ordered Ga₀.₅Al₀.₅Te in P3m1, #156, 2D form, 1 layer thick; r²SCAN+D3(BJ); computed electronic band gap 2.15 eV
Bi2Sb2Se3Te3 in R3m, Br substituting for Te (site 2 of 3), 1 in 12; DFT (LDA) (remark: doubtful: it includes the strain energy of another functional's geometry); substitutional energy -0.31 eV
ordered Ta₀.₅Nb₁.₅O₅ in Cm, #8; SevenNet-l3i5 (machine-learned potential) (remark: doubtful: the cell and its end members may not have kept one structure); Ta₂O₅–Nb₂O₅ mixing energy (Cmmm endmembers as reference) -0.718 meV/atom
Cs₂PbCdBrCl₅ in Pmmm, #47; DFT-r2SCAN; formation enthalpy -1.73 eV atom⁻¹
TiSn₃S₄Se₄ in Cm, #8, substitutional phosphorus impurity at the sulfur site (site 2 of 3), substitution level 1/8; DFT-r2SCAN; a 13.06 angstrom; lattice constant b 7.569 angstrom; c-axis lattice parameter 7.688 angstrom; avg. dopant–NN distance (3 neighbors) 2.350 angstrom; volume change per atom 4.780 %
TiNbP₂ in Imm2, #44; DFT-PBE (remark: without LO-TO splitting); top zone-centre optical mode 373 cm^-1
MoSi2-type Au₂Al(110) in I4/mmm, #139, 9.4 Å thick layer; PET-OMAD-S (machine-learned potential); surface energy σ 0.78 J/m^2
NbW₂S₄Se₂ in Cm, #8, 2D form, 2-layer slab; r²SCAN+rVV10+SOC; computed electronic band gap 0.00 eV
CaPbS₂(112̄0) in R3̄m, #166, 6.1 Å thick layer; HSE06@PBE; CBM depth below vacuum 3.27 eV
Fe₃Sn, (0001) slab, t ≈ 8 Å, outermost Sn atoms replaced with Ge; DFT-PBEsol; net magnetization 1.69 μB per atom
GaAs(110), 8.0 Å thick layer; DFT-PBE; CBM depth below vacuum 3.95 eV [expt.: electron affinity = 4.07 eV (single crystal, (110) face, photoelectric threshold minus gap)]
tetragonal SiS2 in I-42d, neutral Si interstitial, 30-atom cell; HSE06@PBE; computed largest eigenvalue gap in the neighborhood of the Fermi level 2.148 eV; computed gap between the highest occupied and lowest unoccupied levels 2.148 eV